Formula, Symmetry, Case, Theory, Remark, Result
cesium silver zirconium telluride (CsAgZrTe3), Cmcm, -, r2SCAN+rVV10, -, volume 33.1 Å³/atom
lanthanum oxide (La2O), R-3m, (0001) slab, r2SCAN, "on (0001), next to La", barrier to splitting adsorbed NH3 in r2SCAN 0.40 eV; transition-state energy for splitting NH3 in r2SCAN -0.337 eV; energy of NH3's fragments side by side in r2SCAN -2.95 eV
strontium calcium titanium oxide (Sr2CaTi3O9), P4/mmm, "(110) slab, atoms: as cut", r2SCAN+rVV10, -, semilocal ionisation energy 8.11 eV; semilocal electron affinity 5.83 eV
LiSnCl3 (lithium trichlorostannate), R-3, -, r2SCAN+rVV10, -, formation energy -1.51 eV/atom
AlTa3N4, Pm-3m, -, r2SCAN, -, formation energy -0.86 eV/atom
CaAu6Al4, P-6m2, -, r2SCAN, -, magnetic moment 0.00 μB/atom
magnesium cadmium selenide (MgCdSe2), P-4m2, "neutral Se vacancy, Se-rich", r2SCANh, -, formation energy 3.62 eV
Sc7Hf28PN35, R3, non-spin-polarized, r2SCAN, -, formation energy -1.86 eV/atom